Q: What does r2SCAN give for Ca2SnPtO6 (#12)?
A: The mean distance from Pt to its 6 nearest neighbours is 2.046 Å and the mean distance from Sn to its 6 nearest neighbours is 2.088 Å.

Q: What does PBEsol give for PdPtAs4 (#14)?
A: The mean distance from Pt to its 6 nearest neighbours is 2.497 Å and the mean distance from Pd to its 6 nearest neighbours is 2.495 Å.